First-principles data

Calculations on FeIrNbNi (Pmmm) ((001) plane strained biaxially by -1.5%) with PET-OMat-S (machine-learned potential) yield an E_strain of 4.654 meV per atom and a mean in-plane normal stress in the tension-positive convention of -3.600 GPa. Calculations on As4BiLa5 (I4/mmm) with SevenNet-0 (machine-learned potential) yield a bulk modulus K of 59 GPa. With PBEsol, we obtain for GeSe2Sn (P4/mmm) a volume of 24.0 Å^3/atom. Calculations on InN8ScY6 (C2/m) ((001) plane strained biaxially by +1%) with PBEsol yield a calculated VBM–CBM gap of 0.47 eV.